Computed values

Fe-Ni compound FeNi5 (P-62m), on the lattice of PdNi5 by PBEsol => average distance from each atom to its closest neighbor 2.501 angstrom, mean distance d_avg of the 12 nearest atoms from the Fe site 2.515 angstrom
pseudobrookite-type TiAl2O5, +2% uniaxial strain along [001], other dimensions held by r2SCAN => average distance from each atom to its closest neighbor 1.854 angstrom, min. O–1NN distance 1.832 angstrom, maximum first-shell O–neighbour separation r_max 2.177 angstrom
tantalum niobium oxide Ta3NbO10 (Cm), at 8 GPa by r2SCAN => average distance from each atom to its closest neighbor 1.903 angstrom, min. O–1NN distance 1.879 angstrom, maximum first-shell O–neighbour separation r_max 2.137 angstrom
Sc-W compound Sc2W (I4/mmm), on the lattice of U2W by r2SCAN => average distance from each atom to its closest neighbor 2.823 angstrom, mean distance d_avg of the 14 nearest atoms from the Sc site 3.118 angstrom
silver aluminum gallium sulfide Ag3AlGa2S6 (P31c), +2.4% uniaxial strain along [11-20], other dimensions held by r2SCAN => average distance from each atom to its closest neighbor 2.428 angstrom, min. Ag–1NN distance 2.428 angstrom, maximum first-shell Ag–neighbour separation r_max 2.836 angstrom
GaNaGeSe4 (I-4), on the lattice of AgGaGeSe4 by PBEsol => average distance from each atom to its closest neighbor 2.428 angstrom, mean distance d_avg of the 4 nearest atoms from the Na site 2.700 angstrom
magnesium aluminum selenide Mg2Al2Se5 (P-3m1), +1.5% shear strain between [1-100] and [0001] by HSE06+D3 => average distance from each atom to its closest neighbor 2.450 angstrom, min. Al–1NN distance 2.281 angstrom, maximum first-shell Al–neighbour separation r_max 2.464 angstrom
Co2Ru2TiHfSc2 (P4mm), +1.12% shear strain between [001] and [110] by r2SCAN => average distance from each atom to its closest neighbor 2.683 angstrom, min. Ti–1NN distance 2.624 angstrom, maximum first-shell Ti–neighbour separation r_max 2.662 angstrom
Ni-Pt compound NiPt2 (Cmmm) by r2SCAN => average distance from each atom to its closest neighbor 2.659 angstrom, lattice parameter b 11.54 angstrom, length of lattice vector c 3.772 angstrom
lutetium scandium aluminum oxide Lu2ScAlO6 (C2/m), +3% uniaxial strain along [010], other dimensions held by r2SCAN => average distance from each atom to its closest neighbor 1.992 angstrom, min. Lu–1NN distance 2.168 angstrom, maximum first-shell Lu–neighbour separation r_max 2.277 angstrom
Fe-Pt-Zn compound Fe2Pt5Zn (I4/mmm), on the lattice of Fe2Ni5Zn by PBEsol => average distance from each atom to its closest neighbor 2.426 angstrom, mean distance d_avg of the 12 nearest atoms from the Pt site 2.494 angstrom
CoPt2Cu5 (I4/mmm), on the lattice of CoPt2Ni5 by r2SCAN => average distance from each atom to its closest neighbor 2.490 angstrom, mean distance d_avg of the 12 nearest atoms from the Cu site 2.561 angstrom
Ru-Ag-Pd compound RuAg6Pd2 (Immm), on the lattice of RuPd2Pt6 by r2SCAN => average distance from each atom to its closest neighbor 2.736 angstrom, mean distance d_avg of the 12 nearest atoms from the Ag site 2.772 angstrom
scandium boride ScB2 (C2/m), on the lattice of ScC2 by PBEsol => average distance from each atom to its closest neighbor 1.824 angstrom, average B-site bond length (first coordination sphere) 1.560 angstrom
BaFBr (P4/nmm), on the lattice of BaFCl by PBEsol => average distance from each atom to its closest neighbor 2.798 angstrom, mean distance d_avg of the 9 nearest atoms from the Br site 3.292 angstrom
zirconium titanium germanide Zr2Ti3Ge4 (P21/c), +2.4% biaxial strain in the (001) plane, other dimensions held by r2SCAN => average distance from each atom to its closest neighbor 2.640 angstrom, min. Ge–1NN distance 2.588 angstrom, maximum first-shell Ge–neighbour separation r_max 3.035 angstrom
IrCo5 (P-62m), +3.6% shear strain between [1-100] and [0001] by PBEsol => average distance from each atom to its closest neighbor 2.446 angstrom, min. Co–1NN distance 2.438 angstrom, maximum first-shell Co–neighbour separation r_max 2.572 angstrom
AsAl3N3Sb (Cm), on the lattice of InAl3N3Sb by r2SCAN => average distance from each atom to its closest neighbor 1.973 angstrom, mean distance d_avg of the 3 nearest atoms from the As site 2.431 angstrom
yttrium scandium aluminum nitride Y3Sc3Al2N8 (R3m), +1.5% uniaxial strain along [1-100], other dimensions held by HSE06 => average distance from each atom to its closest neighbor 2.254 angstrom, min. N–1NN distance 2.167 angstrom, maximum first-shell N–neighbour separation r_max 2.374 angstrom
In6TeSe2S3 (P3m1), -3% uniaxial strain along [11-20], other dimensions held by HSE06+D3 => average distance from each atom to its closest neighbor 2.595 angstrom, min. In–1NN distance 2.526 angstrom, maximum first-shell In–neighbour separation r_max 2.793 angstrom
strontium gold boride SrAu2B2 (Fddd), on the lattice of SrIr2B2 by r2SCAN => average distance from each atom to its closest neighbor 2.131 angstrom, mean distance d_avg of the 4 nearest atoms from the Au site 2.259 angstrom
Mn-Au-Cu-Ga compound MnAu4CuGa2 (P4/mmm), on the lattice of MnRh4CuGa2 by PBEsol => average distance from each atom to its closest neighbor 2.569 angstrom, mean distance d_avg of the 8 nearest atoms from the Au site 2.572 angstrom
Co3In2 (P4/mmm) by r2SCAN => average distance from each atom to its closest neighbor 2.622 angstrom, length of lattice vector a 3.053 angstrom, length of lattice vector c 15.39 angstrom, mean distance d_avg of the 8 nearest atoms from the In site 2.694 angstrom
ZrCuF6 (Fm-3m), on the lattice of ZrAuF6 by r2SCAN => average distance from each atom to its closest neighbor 2.087 angstrom, mean distance d_avg of the 6 nearest atoms from the Cu site 2.187 angstrom
silver mercury fluoride AgHgF5 (C2/m), on the lattice of CuHgF5 by PBEsol => average distance from each atom to its closest neighbor 2.031 angstrom, mean distance d_avg of the 6 nearest atoms from the Ag site 2.021 angstrom
La-Ni-Al compound LaNiAl (C2/m), +3.38% shear strain between [010] and [100] by r2SCAN => average distance from each atom to its closest neighbor 2.513 angstrom, min. Ni–1NN distance 2.443 angstrom, maximum first-shell Ni–neighbour separation r_max 2.803 angstrom
Sc-Au-Al compound ScAuAl (P-62c), +1.6% biaxial strain in the (10-10) plane, other dimensions held by PBEsol => average distance from each atom to its closest neighbor 2.728 angstrom
scandium platinum arsenide ScPt5As (P4/mmm), on the lattice of YPt5As by r2SCAN => average distance from each atom to its closest neighbor 2.661 angstrom, mean distance d_avg of the 12 nearest atoms from the Sc site 2.867 angstrom
titanium tin tantalum sulfide TiSnTaS6 (R3), +1.6% biaxial strain in the (0001) plane, other dimensions held by r²SCAN+D3(BJ) => average distance from each atom to its closest neighbor 2.426 angstrom, min. S–1NN distance 2.402 angstrom, maximum first-shell S–neighbour separation r_max 2.631 angstrom
L21 InAg2Gd, +4.5% shear strain between [110] and [001] by PBEsol => average distance from each atom to its closest neighbor 2.917 angstrom, min. Gd–1NN distance 2.966 angstrom, maximum first-shell Gd–neighbour separation r_max 3.020 angstrom
Pt3S2Te2Se2, sheet, +2% biaxial strain in its plane by r2SCAN => average distance from each atom to its closest neighbor 2.493 angstrom, height difference Δz between the highest and lowest atoms 3.200 angstrom, min. Pt–1NN distance 2.406 angstrom, maximum first-shell Pt–neighbour separation r_max 2.698 angstrom
Sc2H2FBr3 (P3m1), +4.5% shear strain between [11-20] and [0001] by HSE06+D3 => average distance from each atom to its closest neighbor 2.322 angstrom, min. Br–1NN distance 2.735 angstrom, maximum first-shell Br–neighbour separation r_max 2.993 angstrom